Simulation summary

[DFT (r2SCAN)] amorphous InGaZnO4, O atom (bonded to 2 Ga and 1 Zn; 3.23 Å from the defect) at interstitial H (charge -1; as a hydroxyl; nearest metals Ga at 2.3 Å, Ga at 2.5 Å, Zn at 2.8 Å, In at 2.9 Å and In at 3.0 Å) (remark: not checked against measurements; a learned potential made the glass; it may ionize in a larger cell; metals trap two of the electrons, and in HSE06 such forms are almost never as stable as charge +1; includes a lasting rearrangement of the glass; without the cell's charged background, about 0.2 eV higher per unit of positive charge; with the core hole its sign may differ): initial-state O 1s core-level shift (CLS) from the mean O binding energy in the defect-free film = 0.02 eV, initial-state O 1s core-level shift (CLS) from the same atom's binding energy in the pristine structure = 0.00 eV